Simulation summary

K₂CsOCl in P4/mbm; PBEsol; CBM effective mass: 0.38 m0
L12 TiNi3 in Pm-3m; optB88-vdW; formation enthalpy: -0.5 eV/atom; vs experiment: TiNi3 (hexagonal, P63/mmc): formation enthalpy -139.3 kJ/mol (298 K)